First-principles data

We ran RPBE on r2SCAN geometries on the point defect Cr_Ta in hexagonal TaN (space group P-6m2) (chemical potentials bounded by the elemental phases or spontaneous vacancy formation, competing compounds not considered) (remark: not checked against measurements) and found that its Cr impurity formation energy in the Ta-rich limit, referenced to bulk Cr is 1.86 eV and its Cr impurity formation energy in the N-rich limit, referenced to bulk Cr is -0.03 eV.
We ran PBEsol on r2SCAN geometries on the point defect Mg_Ta in tetragonal TaTiN2 (space group I41/amd) (alloy with an ordered atomic arrangement) (remark: not checked against measurements) and found that its defect formation energy of dissolved Mg, chemical potentials fixed by bulk Mg and bulk Ta is -0.30 eV.
When an extra Ga atom in amorphous SiOₓ with x = 1.75 (charge 0, mean over cells' lowest sites) is calculated with DD-PBE0 on r2SCAN geometries (remark: not checked against measurements; the glass is a bond-switching model), the incorporation energy relative to an isolated Ga atom is -0.26 eV.
When Bi on C's site in W2C (space group P-31m) (the lowest of the inequivalent sites, rich limits set by the pure elements or spontaneous vacancies, ignoring other compounds) is calculated with PBEsol on r2SCAN geometries (remark: not checked against measurements), the Bi impurity formation energy in the W-rich limit, referenced to bulk Bi is 9.06 eV and the Bi impurity formation energy in the C-rich limit, referenced to bulk Bi is 9.27 eV.
We ran PBEsol on rescaled r2SCAN geometries on the point defect C_i in hexagonal NbN (space group P-6m2) (kick-out geometry (lowest energy), C in the N site with the ejected N nearby, 1 N neighbours of C, host N moved off lattice positions, C source CH4, by-product H2) (remark: not checked against measurements) and found that its solution energy without ZPE correction is 6.37 eV and its E_sol incl. r2SCAN ZPE is 5.86 eV.
When Mo on Ti's site in TiSi2 (space group Cmcm) (rich limits set by the pure elements or spontaneous vacancies, ignoring other compounds) is calculated with optB86b-vdW on r2SCAN geometries (remark: not checked against measurements), the Mo impurity formation energy in the Ti-rich limit, referenced to bulk Mo is 1.31 eV and the Mo impurity formation energy in the Si-rich limit, referenced to bulk Mo is -0.38 eV.
When one H2O molecule in GeS2 in non-crystalline form (most stable site in a single supercell, center 2.37 Å from the nearest unperturbed host atom, shortest guest–host distance d(O–Ge) = 2.00 Å) is calculated with r2SCAN on r2SCAN+rVV10 geometries (remark: not checked against measurements; a learned potential made the glass; bonds of the glass change), the gas insertion energy E_ins (w.r.t. the free gas, negative for binding) is -0.42 eV.
When interstitial Ta in organosilicate glass (SiCOH) with a CH3/Si ratio of 2/3 (q = +2, midgap Fermi level, mean over the most stable site in each supercell) is calculated with r2SCAN+rVV10 on r2SCAN geometries (remark: not checked against measurements; the glass is a bond-switching model), the solution energy with respect to elemental bulk Ta is 5.22 eV and the incorporation energy relative to an isolated Ta atom is -3.08 eV.
When the point defect Bi_W in cubic W (space group Pm-3n) (most stable of the symmetry-inequivalent sites) is calculated with r2SCAN (remark: not checked against measurements), the Bi defect formation energy (reference: elemental bulk Bi) is 3.79 eV.
When Cl at a vacancy trap on the Ti sublattice of hexagonal Ti5Si3 (space group P63/mcm) (vacancy-trapped Cl, energetically preferred among inequivalent Ti sites, 5 Ti nearest neighbours, vacancy creation counted, Cl source HCl with H2 evolved, extracted Ti to the pure element) is calculated with PBEsol on rescaled r2SCAN geometries (remark: not checked against measurements; a site further from the vacancy may bind it more), the solution energy without ZPE correction is 1.98 eV and the E_sol incl. r2SCAN ZPE is 1.98 eV.
When the point defect Pt_i in cubic RuSi (space group Pm-3m) is calculated with r2SCAN (remark: not checked against measurements; it pushes an atom of Si off its site), the Pt defect formation energy (reference: elemental bulk Pt) is 7.82 eV.
When Ge on Ni's site in Ni2Si (space group Pnma) (the lowest of the inequivalent sites, rich limits set by the pure elements or spontaneous vacancies, ignoring other compounds) is calculated with r2SCAN (remark: not checked against measurements), the Ge impurity formation energy in the Ni-rich limit, referenced to bulk Ge is 2.63 eV and the Ge impurity formation energy in the Si-rich limit, referenced to bulk Ge is 1.84 eV.
When the point defect Cd_N in tetragonal Ta4N5 (space group I4/m) (most stable of the symmetry-inequivalent sites) is calculated with r2SCAN (remark: not checked against measurements), the E_sol(Cd) vs. bulk Cd and N2 is 5.75 eV.
When the point defect Pd_i in cubic HfC (space group Fm-3m) is calculated with optB86b-vdW on r2SCAN geometries (remark: not checked against measurements; it pushes an atom of C off its site), the Pd defect formation energy (reference: elemental bulk Pd) is 6.94 eV.
When the point defect Os_Nb in tetragonal Nb4N3 (space group I4/mmm) (most stable of the symmetry-inequivalent sites, chemical-potential limits from the pure elements or the onset of spontaneous vacancies, other compounds neglected) is calculated with optB86b-vdW on r2SCAN geometries (remark: not checked against measurements), the Os impurity formation energy in the Nb-rich limit, referenced to bulk Os is 2.90 eV and the Os impurity formation energy in the N-rich limit, referenced to bulk Os is 0.89 eV.
We ran r2SCAN+rVV10 on r2SCAN geometries on an extra Ag atom in borosilicate glass with four B to 15 Si (for q = 0, averaged over cells with only the lowest-energy site of each counted) (remark: not checked against measurements; the glass is a bond-switching model) and found that its solution energy with respect to elemental bulk Ag is 2.64 eV and its incorporation energy relative to an isolated Ag atom is -0.53 eV.